First-principles data

formula, symmetry, method, result
NaCo2Se2, #139, DFT (r2SCAN), cell volume per atom 19 Å³/atom
CsPuO4, Pmmm, DFT (r2SCAN), maximum on-site magnetic moment 1.09 Bohr magnetons; μ_0M_s 0.00 T; spin polarization ratio at the Fermi energy (absolute value) 34 %; energy of the lowest non-ferromagnetic order relative to the ferromagnetic state -17 meV per magnetic atom